DFT results

Compound & Symmetry & Case & Method & Remark & Result \\
\hline
ordered Ga$_{0.25}$Al$_{0.75}$N & Pmn2$_{1}$ & - & r²SCAN+rVV10 & - & bulk modulus 210 GPa \\
La4Sn2NF & Pmn21 & (120) surface & DFT (r2SCAN) & - & adsorption energy of whole NH3 in r2SCAN -0.95 eV \\
YThGe$_{2}$ & Amm2 & - & DFT (r2SCAN) & - & formation energy -0.85 eV/atom \\
HfNb3N6 & P21/m & - & DFT (r2SCAN) & - & volume 10.2 Å³/atom \\
Sc$_{6}$Ti$_{10}$C$_{15}$ & Im$\bar{3}$m & H$_{\mathrm{i}}$ defect & DFT (r2SCAN) & - & binding energy of one added H atom 1.52 eV; volume that one added H atom takes up -0.6 Å³; change of the cell's net moment with one H atom added -0.93 μB \\
AuFe$_3$MnN$_4$ & R3m & - & DFT (r2SCAN) & - & bulk modulus 151 GPa \\
Sc$_{12}$Co$_{2}$IrSnSi$_{2}$ & Immm & - & DFT (r2SCAN) & - & largest atomic moment 0.55 μB; magnetisation 0.00 T; lead of parallel spins over the best other order -5 meV per magnetic atom \\
Al$_{7}$Sb$_{2}$Te$_{8}$ & P1 & (10$\bar{1}$) face & r²SCAN+rVV10 & may be polar & surface energy 0.55 J/m2 \\
Ca$_{2}$Pd$_{9}$Hg & P4/mmm & - & DFT (r2SCAN) & - & shear modulus 34 GPa; Young's modulus 92 GPa \\
NiCo$_{3}$Te$_{8}$ & P2/m & - & DFT (r2SCAN) & - & volume 22.6 Å³/atom \\
Rb6Cu3MnTa2Se4S8 & Fddd & (001) surface & DFT (r2SCAN) & - & surface energy 0.13 J/m2 \\
Li2SrCaCuPN4 & P21, no. 4 & - & hybrid DFT (HSE06) & - & formation energy -0.75 eV/atom \\